{"compound": "Au(111) [Fm3̄m]/SrTa₂O₆(100) [Pnma] junction", "method": "r2SCAN+rVV10", "remark": "this method failed a lab check: work of separation", "work of separation [J/m²]": 0.560}
{"compound": "AlP(100) [F4̄3m] on top of Cu₂ZnSnS₄(001) [I4̄], lattice match 2", "method": "r2SCAN+rVV10 with HSE06 band edges", "valence offset (film less substrate) [eV]": -0.381, "conduction offset (film less substrate) [eV]": 0.554}